DFT results

Compound  Symmetry  Theory  Formation energy [eV per atom]
In₂N₂Zr  P3̄m1, #164  r²SCAN  -0.69
OsRuTe₄  P2₁2₁2₁, #19  r2SCAN+rVV10  -0.27
GaMnO₃  C2/m, #12  HSE06  -1.91
Bi₂C₂K₄O₁₃Si₂  R3̄m, #166  r2SCAN+rVV10  -2.08